{"formula": "non-crystalline SiBCN with 8 atom % H (represented by Si28B24N54C8H10)", "case": "reaction B-N + HBr → B-Br + H-N of one molecule with one B-N bond, at one 1.44 Å bond picked as typical, with the attacked B bonded to 2 N and 1 C, and the leaving N to 2 B and 1 Si at angles of 98° and 129° to the bond, in the product", "xc": "r2SCAN+rVV10", "remark": "the glass is a bond-switching model; the attacked bond doesn't fully break", "B–N distance (attacked atom to leaving atom) [Å]": 1.60, "distance of the molecule's bromine atom from the attacked boron atom [Å]": 2.01, "distance between the attacking molecule's bromine and the transferring hydrogen [Å]": 2.65, "leaving N–transferred H separation [Å]": 1.03}